Calculated properties

Sc2S3 (Fddd), Sc migration by the interstitial mechanism, charge: 3, path: the easiest
functional: HSE06 on a learned potential's paths
migration energy: 2.09 eV

chalcopyrite-type LiPN2 (001), terminated by a half-occupied layer of N, with LiP beneath, from the bulk band edges
functional: DFT-HSE06
CBM depth below vacuum: 2.1 eV

Ba2MgH6 (0001) (P-3m1, #164), Ba-terminated, with 3 H beneath
functional: DFT-r2SCAN
surface energy: 0.4 J m-2

L12 Pt3Sn (110) (Pm-3m, #221), terminated by a half-occupied layer of PtSn, with 2 Pt beneath
functional: DFT-r2SCAN
surface energy: 1.6 J m-2